[r2SCAN] Mo2WTi3B4 in Amm2, No. 38: imaginary dielectric function ε2 (interband only) at 0.5 eV = 48, imaginary dielectric function ε2 (interband only) at 0.75 eV = 26, imaginary dielectric function ε2 (interband only) at 1 eV = 29, imaginary dielectric function ε2 (interband only) at 1.25 eV = 32, imaginary dielectric function ε2 (interband only) at 1.5 eV = 28, imaginary dielectric function ε2 (interband only) at 2 eV = 27
[r2SCAN] UBa2Li2S5 in C2/m, No. 12: electron effective mass along the b axis = 3.2 m₀
[r2SCAN] Ag3Y2Ba in P4/mmm, No. 123: λ_dip (reflectance) = 600 nm, reflectance at the dip = 28 %
[r2SCAN] Sn7Pd2Ba3 in Cmmm, No. 65: average Bader volume per Ba atom = 27.2 Å³, average Bader volume per Pd atom = 24.5 Å³, average Bader volume per Sn atom = 30.9 Å³
[r²SCAN+rVV10] Zr2KTe6 in Amm2, No. 38: atomic volume = 31.3 A^3/atom
[r2SCAN] SrMg2Ag4 in I4/mmm: Vzz at the Sr nucleus = -0.05 ×10²¹ V/m², strontium electric field gradient (EFG) asymmetry parameter = 0.00, Sr quadrupolar coupling constant CQ (absolute value) = 0.358 MHz, highest ν_NQR(Sr) = 0.060 MHz, Vzz at the Mg nucleus = -0.04 ×10²¹ V/m², magnesium electric field gradient (EFG) asymmetry parameter = 0.00
[r²SCAN shifted to the HSE06 gap] ScCuPbSe3 in Cmcm, No. 63: theoretical offset of the absorption onset above the band gap = 0.43 eV, direct optical absorption onset E_onset at 10 μm⁻¹ = 2.54 eV, linear absorption coefficient (direct transitions, 589 nm) = 1.8 per μm, ideal solar cell efficiency η (thickness L = 0.5 μm, direct absorption) = 17.2 %
[r2SCAN] Bi2Pd7Y in I4/mmm, No. 139: ρ × λ (worst axis) = 24.8 ×10⁻¹⁶ Ω m²
[r²SCAN+rVV10] α-GeTe in R3m: energy offset between the first and second valence bands = 1.48 eV
[r²SCAN+U+rVV10] VRb2Br6 in Immm, No. 71: m*h,a = 1.2 m₀, mh* along b = 1.2 m₀, c-axis hole mass mh,c = 2.0 m₀
[HSE06] Nb2SnF11 in Ibam, No. 72: maximum absolute local magnetic moment on Nb (atomic-sphere integration) = 0.24 μ_B
[r2SCAN] PtRaO3 in P63mc, No. 186: theoretical SOC-corrected minimum direct gap = 2.23 eV